Within r2SCAN+SOC, intermetallic Ta11W [Cmmm, #65] is found to have a N(E) within ~0.4 eV of EF of 1.198 states/eV per atom.